Compound & System & Functional & Remark & Result \\
\hline
unsupported 5-cation-layer (111) slab cleaved from ferroelectric o-Hf0.5Zr0.5O2 (Pca21) & P ∥ c, alternating Hf/Zr planes, 4 H2O(ads) per face and 1 H⁺ moved (P+ face → P− face) per 45 Å² & PBEsol on r²SCAN+rVV10 geometries & not checked against measurements & surface energy (mean of both faces, relative to the crystal and free H2O at 0 K) -0.4 J/m²; energy relative to the bulk monoclinic (P21/c) phase and free H2O at 0 K -55.1 meV per cation; energy of the crystal that it was cut from relative to the bulk monoclinic (P21/c) phase 55.2 meV per cation; energy change from the bare film (per cell, taking up H2O, negative if favorable) -9.857 eV \\
a free-standing (101) film of 5 cation layers cut from tetragonal (P42/nmc) ZrO2 & indexed on a 3.6 × 3.6 × 5.2 Å cell, at -1.5% biaxial strain, bare & r²SCAN+rVV10 & not checked against measurements & surface energy (mean of both faces, relative to the equally strained crystal) 1.4 J/m²; energy relative to the bulk monoclinic (P21/c) phase without strain 444.6 meV per cation; energy of the equally strained crystal that it was cut from relative to the bulk monoclinic (P21/c) phase without strain 70.7 meV per cation; magnitude of the difference between its faces' vacuum levels 0.00 eV \\
unsupported 6-cation-layer (100) slab cleaved from ferroelectric o-HfO2 (Pca21) & polar axis along c, 1 O per surface replaced by 2 Cl each, per 25 Å² cell & one-shot HSE06 on r²SCAN+rVV10 orbitals and geometries & not checked against measurements & surface energy (mean of both faces, relative to the crystal and free HCl and H2O at 0 K) 1.1 J/m²; energy relative to the bulk monoclinic (P21/c) phase and free HCl and H2O at 0 K 364.9 meV per cation; energy of the crystal that it was cut from relative to the bulk monoclinic (P21/c) phase 71.9 meV per cation; energy change from the bare film (per O replaced by 2 Cl, taking up HCl and giving off H2O, negative if favorable) -0.656 eV; change in ionisation energy from the bare film (from the bulk band edge, mean of both faces) 0.59 eV \\